Simulation summary

ZrTi5C6 in C2/m / OFR2 / electronic DOS in a window of about ±0.4 eV centered on the Fermi energy: 0.156 states/eV per atom
Mn2Pd3 in I4/mmm / PBEsol+DMFT (remark: not the ground state) / maximum dynamically screened moment of a d shell in the paramagnetic state: 4.035 μ_B / largest instantaneous d-electron local moment: 4.113 μ_B
CsAgSe$_{4}$ in P2$_{1}$2$_{1}$2$_{1}$, No. 19, (100) surface, film 8.6 angstroms in thickness / PBEsol+D3(BJ) / electron affinity: 3.62 eV
Pt3TeSe4S in Cm / vdW-DF-C09 / electronic DOS in a window of about ±0.4 eV centered on the Fermi energy: 0.237 states/eV per atom
LaRhPdSi$_{2}$ in I-4m2, No. 119, (100) surface, film 6.2 angstroms in thickness / r²SCAN / mean nearest-neighbor separation: 2.530 angstrom / z$_{max}$ − z$_{min}$ of the slab's atomic positions: 4.430 angstrom / min. internuclear distance: 2.350 angstrom
anatase (titanium(IV) oxide), neutral titanium monovacancy, cell size N$_{atoms}$ = 30 / PBEsol / net magnetic moment of the simulation cell (spin only): 4 μ_B / largest local magnetic moment (spin contribution): 0.478 μ_B
NbPo$_{2}$H in R3m, No. 160 / PBEsol / electron effective mass m*: 0.39 m_0
Sc$_{5}$ZrRu$_{6}$ in Immm, No. 71, (001) surface, film 13.5 angstroms in thickness / HSE06 / electronic DOS in a window of about ±0.2 eV centered on the Fermi energy: 0.364 states/eV per atom
Co$_{2}$Ni$_{2}$InSnSb$_{2}$ in Pmm2, No. 25 / r²SCAN+rVV10 / electronic DOS in a window of about ±0.4 eV centered on the Fermi energy: 0.685 states/eV per atom
Sc$_{5}$Ga$_{3}$ in C2/m, No. 12, indium incorporated on the gallium sublattice (site 2 of 2), 1 out of 12 / vdW-DF-C09 (remark: doubtful: it includes the strain energy of another functional's geometry) / substitution energy: 0.56 eV
Ir3B2 in Fdd2, neutral N interstitial, 30-atom cell, B-rich / r²SCAN / formation enthalpy: 3.11 eV
Y6Ga2Al in P-62m, (10-10) surface, 20.2 Å film / PBEsol / WF: 2.94 eV
BaPd$_{5}$ in P6/mmm, No. 191, lanthanum incorporated on the barium sublattice, 1 out of 6 / r²SCAN+D3(BJ)+SOC (remark: doubtful: it includes the strain energy of another functional's geometry) / substitution energy: -1.44 eV
Cu$_{2}$Al$_{5}$ in R-3m, No. 166, gallium incorporated on the aluminum sublattice (next to 12 Al), 1 out of 35 / HSE06 / substitution energy: 0.13 eV
Mg$_{4}$AgIn$_{5}$ in P4/mmm, No. 123, (110) surface, film 6.8 angstroms in thickness / PBEsol / surface formation energy: 0.68 J m-2
YbAgBi in P63mc, As substituting for Bi, 1 in 12 / HSE06 (remark: doubtful) / electronic DOS in a window of about ±0.4 eV centered on the Fermi energy: 0.053 states/eV per atom
Mg$_{3}$Ga in P-6m2, No. 187, (11-20) surface, film 4.8 angstroms in thickness / PBEsol / surface formation energy: 0.77 J m-2
Nb3Co4Ge4 in Immm / SevenNet-0 (machine-learned potential) / volume: 14.2 Å³ per atom
F1 H2 K2 Rb1 in I4/mmm, #139 / SevenNet-0 (machine-learned potential) / volume: 22.6 Å³ per atom
Zn$_{3}$CdHg$_{2}$S$_{6}$ in P1, No. 1 / r²SCAN / E$_{form}$: -0.70 eV atom⁻¹
PdCu$_{8}$ in I4/mmm, No. 139, (100) surface, film 11.5 angstroms in thickness / PBEsol / WF: 4.58 eV
Co$_{2}$AlSi$_{2}$ in P-3m1, No. 164, molybdenum incorporated on the aluminum sublattice, 1 out of 6 / r²SCAN+rVV10 / substitution energy: 2.20 eV
YPSe$_{4}$ in P-1, No. 2, free-standing 2D crystal, 2 layers thick / HSE06+D3(BJ) / ionization potential (IP): 6.46 eV
Pd$_{4}$Pt$_{4}$In in I4/mmm, No. 139 / N12 / calculated band-gap energy: 0.00 eV
Sc$_{2}$RuNi in P4/mmm, No. 123, (110) surface, film 13.5 angstroms in thickness / r²SCAN / surface formation energy: 1.91 J m-2
Li$_{3}$TbBi$_{2}$ in P-3m1, No. 164, (10-10) surface, film 8.0 angstroms in thickness / r²SCAN / total magnetic moment per atom: 1.00 μB/atom
Ba$_{4}$O$_{3}$ in P-43m, No. 215, cesium incorporated on the barium sublattice, 1 out of 16 / PET-OMat-S (machine-learned potential) / substitution energy: 1.00 eV
RbKSr$_{2}$I$_{6}$ in R3, No. 146, neutral argon interstitial, cell size N$_{atoms}$ = 30 / AM05 / calculated max. energy gap near E$_{F}$: 4.167 eV / calculated gap between the highest occupied and lowest unoccupied levels: 4.167 eV
CaZnPtGe$_{2}$ in I-4m2, No. 119, (100) surface, film 8.3 angstroms in thickness / BEEF-vdW / electronic DOS in a window of about ±0.2 eV centered on the Fermi energy: 0.432 states/eV per atom
dinickel silicide (Ni$_{2}$Si) in Pmmn, No. 59, (010) surface, film 5.6 angstroms in thickness / rev-vdW-DF2 / WF: 5.17 eV; vs measured: Ni2Si (Pnma): work function 4.94 eV
paraelectric SnPS$_{3}$, tellurium incorporated on the phosphorus sublattice, 1 out of 8 / DD-RSH-CAM / calculated gap between the highest occupied and lowest unoccupied levels: 1.326 eV / net magnetic moment of the simulation cell (spin only): 1 μ_B / largest local magnetic moment (spin contribution): 0.364 μ_B
TeSeF in P-1, As substituting for Se, 1 in 12 / rVV10 / cell length a: 3.760 angstrom / cell parameter along the b axis: 6.051 angstrom / length of lattice vector c: 6.968 angstrom / average distance from the impurity site to the 2 nearest atoms: 2.694 angstrom / relative change in mean atomic volume: 0.238 %